At the rev-vdW-DF2 level, an ordered monolayer of the thiol C11H25NS (R-SH → RS* + H*, R = 11-aminoundecyl, H* on a surface anion) on clean TiO2 anatase (101) (3.45 molecules/nm², 2 per cell) (remark: not checked against measurements; protons moved, so the layer isn't quite the equation's product) shows a reaction energy per molecule (from the uncoated surface and the gas, negative if favourable) of -1.67 eV and a reaction energy per area (from the uncoated surface and the gas, negative if favourable) of -5.7 eV/nm².